First-principles data

PBE0-D3(BJ)//ωB97X-D3(BJ) predicts that gaseous AlCl(OtBu) (name: (tert-butoxo)chloroaluminium) (remark: not checked against measurements) has a vertical ionization energy of 8.40 eV, an adiabatic ionization energy (the cation is rearranged) of 6.99 eV, a vertical electron affinity of 1.31 eV, an adiabatic electron affinity of 1.82 eV and an anion vertical detachment energy of 2.36 eV.